First-principles data

PBEsol+DMFT run on Ta5Ru in C2/m, no. 12 finished: largest lasting moment of a d shell in the paramagnet = 0.029 μB, largest instantaneous moment of a d shell = 1.510 μB, mass enhancement of the quasiparticles = 1.013
PBEsol+DMFT run on Ti2ZrMoS8 in P2/m, -0.75% uniaxial strain along [100] finished: largest lasting moment of a d shell in the paramagnet = 0.730 μB, largest instantaneous moment of a d shell = 1.934 μB, mass enhancement of the quasiparticles = 1.509
PBEsol+DMFT run on Fe3In4 in C2/m, no. 12, under 8 GPa pressure finished: largest lasting moment of a d shell in the paramagnet = 1.384 μB, largest instantaneous moment of a d shell = 2.126 μB, mass enhancement of the quasiparticles = 3.368
PBEsol+DMFT run on Ni3N2 in R-3c finished: largest lasting moment of a d shell in the paramagnet = 0.149 μB, largest instantaneous moment of a d shell = 1.163 μB, mass enhancement of the quasiparticles = 1.396
PBEsol+DMFT run on V4Nb4Mo in I4/mmm, no. 139 finished: largest lasting moment of a d shell in the paramagnet = 0.352 μB, largest instantaneous moment of a d shell = 1.902 μB, mass enhancement of the quasiparticles = 1.268
PBEsol+DMFT run on LiVO3 (lithium metavanadate) in R-3, no. 148 finished: largest lasting moment of a d shell in the paramagnet = 0.020 μB, largest instantaneous moment of a d shell = 1.458 μB
PBEsol+DMFT run on MnPd3Ni12 in P4/mmm finished: largest lasting moment of a d shell in the paramagnet = 3.575 μB, largest instantaneous moment of a d shell = 3.732 μB
PBEsol+DMFT run on Mn4FePtNi4 in P4mm finished: largest lasting moment of a d shell in the paramagnet = 3.558 μB, largest instantaneous moment of a d shell = 3.709 μB
PBEsol+DMFT run on NiZnC6N6 in Fm-3m, no. 225 finished: largest lasting moment of a d shell in the paramagnet = 0.000 μB, largest instantaneous moment of a d shell = 1.073 μB
PBEsol+DMFT run on MnCoSb3 in Cmmm finished: largest lasting moment of a d shell in the paramagnet = 3.535 μB, largest instantaneous moment of a d shell = 3.676 μB
PBEsol+DMFT run on Y5TiZn6 in Immm, no. 71 finished: largest lasting moment of a d shell in the paramagnet = 0.587 μB, largest instantaneous moment of a d shell = 1.845 μB, mass enhancement of the quasiparticles = 1.131
PBEsol+DMFT run on Y3TiCo8 in R3m, no. 160 finished: largest lasting moment of a d shell in the paramagnet = 0.323 μB, largest instantaneous moment of a d shell = 1.648 μB, mass enhancement of the quasiparticles = 1.541
PBEsol+DMFT run on H6MnO3F3 in R3m, no. 160 finished: largest lasting moment of a d shell in the paramagnet = 3.904 μB, largest instantaneous moment of a d shell = 3.960 μB
PBEsol+DMFT run on PdAgBr6 in C2/m, no. 12 finished: largest lasting moment of a d shell in the paramagnet = 0.029 μB, largest instantaneous moment of a d shell = 0.990 μB, mass enhancement of the quasiparticles = 1.003
PBEsol+DMFT run on VMoO5 in P4/n finished: largest lasting moment of a d shell in the paramagnet = 0.943 μB, largest instantaneous moment of a d shell = 1.611 μB
PBEsol+DMFT run on Co10CuNi in Cm, no. 8 finished: largest lasting moment of a d shell in the paramagnet = 0.843 μB, largest instantaneous moment of a d shell = 1.613 μB, mass enhancement of the quasiparticles = 2.174
PBEsol+DMFT run on YMn2Co2 in I4/mmm, no. 139, under biaxial strain of +1% in the (110) plane, other dimensions fixed finished: largest lasting moment of a d shell in the paramagnet = 3.323 μB, largest instantaneous moment of a d shell = 3.536 μB
PBEsol+DMFT run on TiMnPdCd in Pmmm, no. 47, biaxially strained by +0.75% in the (010) plane finished: largest lasting moment of a d shell in the paramagnet = 2.008 μB, largest instantaneous moment of a d shell = 2.732 μB
PBEsol+DMFT run on Mn3N2 (manganese(II) nitride) in I4/mmm, no. 139, biaxially strained by +2% in the (001) plane (remark: not the ground state) finished: largest lasting moment of a d shell in the paramagnet = 3.698 μB, largest instantaneous moment of a d shell = 3.871 μB
PBEsol+DMFT run on Co2GaGe in Fm-3m, no. 225, [111] axis strained by +2.25%, remaining dimensions unchanged finished: largest lasting moment of a d shell in the paramagnet = 0.352 μB, largest instantaneous moment of a d shell = 1.380 μB, mass enhancement of the quasiparticles = 1.680
PBEsol+DMFT run on SrRuFeO6 in P-31c, no. 163, biaxially strained by -4.5% in the (0001) plane finished: largest lasting moment of a d shell in the paramagnet = 2.827 μB, largest instantaneous moment of a d shell = 3.078 μB
PBEsol+DMFT run on Heusler Co2FeSi, -1.5% uniaxial deformation along [111] finished: largest lasting moment of a d shell in the paramagnet = 2.465 μB, largest instantaneous moment of a d shell = 2.683 μB
PBEsol+DMFT run on LiPdAu3C6N6 in P312 finished: largest lasting moment of a d shell in the paramagnet = 1.354 μB, largest instantaneous moment of a d shell = 1.543 μB
PBEsol+DMFT run on Ir4NiCu5 in P3m1, no. 156 finished: largest lasting moment of a d shell in the paramagnet = 0.248 μB, largest instantaneous moment of a d shell = 1.019 μB, mass enhancement of the quasiparticles = 1.169